First-principles data

| Compound | Theory | Remark | Result |
|---|---|---|---|
| X2 oxyorthosilicate-structured yttrium orthosilicate (001)/chromium(110) interface | r2SCAN+rVV10 | - | interface spacing 1.26 Å |
| Ta2Te3(20-1) (C2/m) on a lanthanum disilicate (001) (P21/c) substrate | r2SCAN+rVV10 | this method failed a lab check: work of separation | work per unit area to separate the interface into two free surfaces 0.25 J/m^2 |